[DFT (PBE)] Ba2FeSnO6 (P4/mmm), -2.25% uniaxial strain along [001] (remark: doubtful): density of states within about 0.2 eV of the Fermi energy = 0.091 states/eV per atom, spin polarisation in the vicinity of the Fermi level = 14.80 %
[DFT (PBE)] Cd2SSe (R3m), +1.8% shear strain between [11-20] and [0001]: ⟨d_NN⟩ = 2.597 Å, shortest Se–neighbor distance in the first coordination shell = 2.655 Å, maximum first-shell Se–neighbour separation r_max = 2.684 Å
[SCAN] RuCoNiAl6 (P-3m1), P-3m1 order with 33% unlike pairs (remark: doubtful: it includes the strain energy of another functional's geometry): energy relative to the ordered P3m1 structure = -0.368 meV per atom
[DFT-LDA] SnGe (I-4m2): a = 5.421 Å, c lattice constant = 2.997 Å, ρ = 7.215 g/cm³, ⟨d_NN⟩ = 2.812 Å, min. NN distance for Sn = 2.812 Å
[DFT (PBEsol)] PtNiTe2 (P-3m1), -0.75% uniaxial strain along [1-100]: density of states within about 0.2 eV of the Fermi energy = 0.643 states/eV per atom
[PBE+D3(BJ)] CuAsPCl (P3m1): cell volume per atom = 18.2 Å³ per atom
[Stillinger-Weber (force field)] Cd2Hg2Se3Te (Pm): bulk elastic modulus = 50 GPa
[DFT (PBE)] Mg3PbF8 (Cmmm): ρ = 4.882 g/cm³, ⟨d_NN⟩ = 2.163 Å, a = 7.798 Å, cell length b = 10.94 Å, c lattice constant = 3.445 Å, ⟨d_NN⟩ (Mg site, 8-fold coordination) = 2.232 Å
[WC] CsRbYTlCl6 (F-43m), on the lattice of CsRbScTlCl6: calculated band gap = 3.49 eV
[DFT-LDA] Ti2P2As3Cl3 (Cm): formation energy per atom = -0.69 eV atom⁻¹
[DFT-LDA] Ga4SeS3 (P3m1), -0.75% biaxial strain in the (0001) plane: calculated lowest direct band-gap energy E_dir = 1.359 eV
[DFT (PBE)] Sm4V3B6 (R-3m): cell volume per atom = 14.8 Å³ per atom
[DFT (PBE)] FeNiO2 (P4/mmm) (remark: doubtful): density of states within about 0.4 eV of the Fermi energy = 0.904 states/eV per atom, spin polarisation in the vicinity of the Fermi level = -74.02 %
[r2SCAN+D3(BJ)] Al3B5N8 (P3m1): a = 2.624 Å, c lattice constant = 27.00 Å, ρ = 2.549 g/cm³, ⟨d_NN⟩ = 1.625 Å
[DFT-LDA] Zn2SnGeN4 (Pc), -2% uniaxial strain along [100]: calculated band gap = 1.16 eV
[DFT (PBE)] Si2GeC (P6_3mc): cell volume per atom = 15.6 Å³ per atom